Computed values

DFT-PBEsol predicts that a neutral Al-on-Hf antisite (next to 3 Al, 12 Mn and 1 Nb) in Hf2NbMn8Al [P3m1] (36-atom cell, from the pure elements) has a defect formation energy of 0.53 eV.
DFT-HSE06 predicts that the point defect Ag<sub>Pd</sub> (9-fold site) in Pd<sub>3</sub>S [No. 63] (substituted fraction x = 1/24) has a substitution energy E<sub>sub</sub> of 0.36 eV.